Simulation summary

bare W(110) slab, reaction Hf(NEtMe)4 → C12H31HfN4* + H* (by C-H scission; Hf(NEtMe)4 = tetrakis(ethylmethylamido)hafnium) at a full inhibitor layer of acetic acid (bound by AcOH → C2H3O2* + ½ H2; 7.4 per nm²), 1.48 nm² cell by rev-vdW-DF2//r2SCAN+rVV10 (remark: not checked against measurements; from a constrained structure, not a true saddle; the inhibitors move aside, over an unknown barrier) → transition-state energy (relative to the separated reactants) 3.46 eV, activation barrier (from the adsorbed state) 4.03 eV, shift of the transition-state energy by the inhibitor (inhibited less uninhibited surface, each at its best site) 6.28 eV
non-crystalline HfO2, reaction Hf-O + H2O → Hf-OH + H-O of one molecule with one Hf-O bond, at one 2.2 Å bond picked as typical, with the attacked Hf bonded to 6 O, and the leaving O to 4 Hf at angles of 99°, 102° and 105° to the bond by rev-vdW-DF2 on r2SCAN+rVV10 geometries (remark: barely checked against measurements; a learned potential made the glass; other bonds change too; probably about 0.2 eV too low, to judge by coupled cluster on molecules; the search is unsure in glasses with a metal; the attacked bond doesn't fully break; a higher saddle may lie on the way) → transition-state energy (relative to the free gas and the empty glass) 1.76 eV
OH-terminated amorphous SiO2 (4.1 OH nm⁻²), reaction O-[C5H13O2Si]* + MoOCl4 → O-MoCl4(O[C5H13O2Si])* at a full inhibitor layer of trimethoxy(propyl)silane (bound by Si(nPr)(OMe)3 + H* → SiC5H13O2* + CH4O; 2.8 per nm²), less one molecule per cell,, 1.45 nm² cell by r2SCAN+rVV10 (remark: not checked against measurements; an unconfirmed saddle; one patch of a glass that a learned potential made; the slab has a lower form) → transition-state energy (relative to the separated reactants) 1.51 eV, activation barrier (from the adsorbed state) 2.56 eV
bare Ru(0001) slab, reaction [C6H13S]* + HfCp(NMe2)3 → NMe2* + [C6H13S]Hf(C5H5)(NMe2)2 (HfCp(NMe2)3 = (cyclopentadienyl)tris(dimethylamido)hafnium) at a full inhibitor layer of hexanethiol (bound by HexSH → C6H13S* + ½ H2; 5.7 per nm²), 1.57 nm² cell by optB88-vdW//r2SCAN+rVV10 (remark: not checked against measurements; from a constrained structure, not a true saddle) → transition-state energy (relative to the separated reactants) 9.20 eV, activation barrier (from the adsorbed state) 9.85 eV
Si(100)-(2×1), with one Cl on each dimer atom, reaction Mo(CO)6 → Mo(CO)5* + CO, 1.18 nm² cell by HSE06-D3(BJ)//r2SCAN+rVV10 with a ωB97M-V cluster correction (remark: r2SCAN+rVV10 missed its lab check on barriers) → transition-state energy (relative to the separated reactants) 1.01 eV
bare Cu(111) slab, reaction RuO4 → RuO3* + O* at a full inhibitor layer of pyrrole (bound by pyrrole → C4H4N* + ½ H2; 4.0 per nm²), less one molecule per cell,, 1.48 nm² cell by r2SCAN+rVV10 (remark: not checked against measurements) → transition-state energy (relative to the separated reactants) -2.53 eV, activation barrier (from the adsorbed state) 1.02 eV, shift of the transition-state energy by the inhibitor (inhibited less uninhibited surface, each at its best site) 0.28 eV
bare TiN(100) surface, reaction [C2H3O2]* + Ru(EtCp)2 → EtCp* + [C2H3O2]Ru(EtCp)* (Ru(EtCp)2 = bis(ethylcyclopentadienyl)ruthenium) at a full inhibitor layer of acetic acid (bound by AcOH → C2H3O2* + ½ H2; 5.6 per nm²), 1.78 nm² cell by rev-vdW-DF2//r2SCAN+rVV10 (remark: not checked against measurements; from a constrained structure, not a true saddle) → transition-state energy (relative to the separated reactants) 4.72 eV, activation barrier (from the adsorbed state) 5.20 eV
amorphous SiCN:H dielectric whose H atomic fraction is 39% (represented by Si36N22C28H54), reaction Si-H + HBr → Si-Br + H2 of one molecule with one Si-H bond, at one 1.5 Å bond picked as typical, with the attacked Si bonded to 1 H, 1 N and 2 C, and the leaving H to 1 Si by r2SCAN on r2SCAN+rVV10 geometries (remark: barely checked against measurements; the glass is a bond-switching model; probably about 0.2 eV too low, to judge by coupled cluster on molecules) → transition-state energy (relative to the free gas and the empty glass) 1.01 eV, activation barrier (from the molecule's lowest state beside the bond) 1.24 eV
OH-terminated amorphous Al2O3 (7.2 OH nm⁻²), reaction O-H* + PCl3 → O-PCl2* + HCl, 1.11 nm² cell by r2SCAN+rVV10 (remark: this method missed its lab check on barriers; a lower path may exist; one patch of a glass that a learned potential made; other bonds change too; the slab has a lower form) → transition-state energy (relative to the separated reactants) 0.03 eV
amorphous Si3N4 film surface with NH2 and NH site densities of 4.3 and 4.3 nm⁻², respectively, reaction N-H* + MoCl5 → N-MoCl4* + HCl at a full inhibitor layer of HCOOH (bound by HCOOH + NH2* → CHO2* + NH3; 4.3 per nm²), less one molecule per cell,, 1.16 nm² cell by rev-vdW-DF2//r2SCAN+rVV10 (remark: not checked against measurements; its edge-sharing tetrahedra may be unusually reactive; one patch of a glass that a learned potential made; the slab has a lower form) → transition-state energy (relative to the separated reactants) 0.17 eV, activation barrier (from the adsorbed state) 1.29 eV, shift of the transition-state energy by the inhibitor (inhibited less uninhibited surface, each at its best site) 1.01 eV, reaction energy (from the separated reactants to the adsorbed products) -1.06 eV, reaction energy (from the separated reactants to the separated products) -0.69 eV
non-crystalline RuO2 skin on Ru(0001) carrying 3.8 OH groups per nm² (native oxide of ruthenium, modelled), reaction MoCl5 → MoCl4* + Cl* at a full inhibitor layer of (dimethylamino)trimethylsilane (bound by SiMe3(NMe2) + H* → SiC3H9* + C2H7N; 2.5 per nm²), less one molecule per cell,, 1.57 nm² cell by optB88-vdW//r2SCAN+rVV10 (remark: not checked against measurements; its electronic state is in doubt; one patch of a glass that a learned potential made) → transition-state energy (relative to the separated reactants) -1.53 eV, activation barrier (from the adsorbed state) 0.23 eV, shift of the transition-state energy by the inhibitor (inhibited less uninhibited surface, each at its best site) 0.46 eV, reaction energy (from the separated reactants to the adsorbed products) -1.51 eV
Cu2O(100) slab with 5.6 bridge-bonded OH per nm² (native Cu oxide model), reaction HfCl4 → HfCl3* + Cl* at a full inhibitor layer of butanethiol (bound by BuSH + OH* → C4H9S* + H2O; 5.6 per nm²), less one molecule per cell,, 1.43 nm² cell by r2SCAN+rVV10 (remark: not checked against measurements; from a constrained structure, not a true saddle; the top may be a constrained point on the way into the layer) → transition-state energy (relative to the separated reactants) 0.42 eV, shift of the transition-state energy by the inhibitor (inhibited less uninhibited surface, each at its best site) 1.65 eV